Calculated properties

| compound | symmetry | system | method | substitution energy [eV] |
|---|---|---|---|---|
| Co3FeSc2 | R-3m, #166 | substitutional Au impurity at the Fe site, substituted fraction x = 1/4 | PET-OMat-S (machine-learned potential) | -0.17 |
| Ga4Zr5 | P6_3/mcm, #193 | substitutional Hg impurity at the Ga site (8-fold site), substituted fraction x = 1/16 | SevenNet-0 (machine-learned potential) | 1.26 |